DFT results

Within HSE06, the point defect In(Mg) (site 1 of 3) in Mg₃Cd₂HgTe₆ in Cm, No. 8 (1/9 substitution) is found to have a theoretical largest energy gap near the Fermi level of 1.531 eV and a theoretical E_gap (HOMO-LUMO) of 0.000 eV.